Task: estimate the DFT-PBEsol result for rhombohedral CsIO<sub>6</sub>Sr<sub>2</sub> in R3, #146.
Answer: mean electronic relative permittivity 3.320, long-wavelength refractive index (mean over directions) 1.822 and birefringence (extraordinary less ordinary index) -0.047

Q: What does DFT-PBEsol give for monoclinic Al<sub>4</sub>GaLa<sub>3</sub>O<sub>12</sub> in Cm, #8?
A: The mean electronic relative permittivity is 3.764 and the long-wavelength refractive index (mean over directions) is 1.940.

Task: estimate the DFT-PBEsol result for tetragonal Br<sub>2</sub>K<sub>3</sub>NaO in I4mm, #107 (remark: doubtful).
Answer: mean electronic relative permittivity 2.827 and long-wavelength refractive index (mean over directions) 1.681

Task: estimate the DFT-PBEsol result for rhombohedral C<sub>6</sub>Si<sub>5</sub>Sn in R3, #146.
Answer: mean electronic relative permittivity 7.638 and long-wavelength refractive index (mean over directions) 2.764

Task: estimate the DFT-PBEsol result for monoclinic MgO<sub>8</sub>V<sub>2</sub>Zn<sub>2</sub> in C2/m, #12.
Answer: mean electronic relative permittivity 4.473 and long-wavelength refractive index (mean over directions) 2.115

Q: What does DFT (LDA) give for cubic BNbO<sub>4</sub> in F-43m, #216?
A: The mean electronic relative permittivity is 2.847, the long-wavelength refractive index (mean over directions) is 1.687 and the birefringence (extraordinary less ordinary index) is 0.000.

Task: estimate the EV93 result for monoclinic BrRhTe in P2<sub>1</sub>/m, #11 (remark: doubtful).
Answer: mean electronic relative permittivity 14.66 and long-wavelength refractive index (mean over directions) 3.829

Q: What does DFT-PBEsol give for monoclinic AsGa<sub>6</sub>P<sub>5</sub> in C2, #5?
A: The mean electronic relative permittivity is 11.06 and the long-wavelength refractive index (mean over directions) is 3.326.

Task: estimate the DFT-PBEsol result for Ca2CdPAs in Cmc21 (remark: doubtful).
Answer: mean electronic relative permittivity 10.35 and long-wavelength refractive index (mean over directions) 3.217

Task: estimate the DFT-PBEsol result for orthorhombic Br<sub>3</sub>CdClNa<sub>2</sub> in Amm2, #38.
Answer: mean electronic relative permittivity 3.106 and long-wavelength refractive index (mean over directions) 1.762

Task: estimate the DFT-PBEsol result for monoclinic IrPTe in P2<sub>1</sub>/c, #14 (remark: doubtful).
Answer: mean electronic relative permittivity 18.69 and long-wavelength refractive index (mean over directions) 4.324

Task: estimate the EV93 result for trigonal Ca<sub>2</sub>O<sub>6</sub>PdPt in P312, #149.
Answer: mean electronic relative permittivity 4.869 and long-wavelength refractive index (mean over directions) 2.207

Q: What does r2SCAN+D4 give for orthorhombic Ga<sub>5</sub>InP<sub>6</sub> in Pmm2, #25?
A: The mean electronic relative permittivity is 9.503 and the long-wavelength refractive index (mean over directions) is 3.083.

Q: What does DFT (r2SCAN) give for Ca2GeO4 in Fddd?
A: The mean electronic relative permittivity is 3.111 and the long-wavelength refractive index (mean over directions) is 1.764.

Q: What does HLE16 give for RbNa2As in Pmmn (remark: doubtful)?
A: The mean electronic relative permittivity is 5.436 and the long-wavelength refractive index (mean over directions) is 2.332.

Task: estimate the DFT (r2SCAN) result for triclinic Ge<sub>6</sub>Mg<sub>5</sub>O<sub>24</sub>Zn<sub>7</sub> in P1, #1.
Answer: mean electronic relative permittivity 2.996 and long-wavelength refractive index (mean over directions) 1.731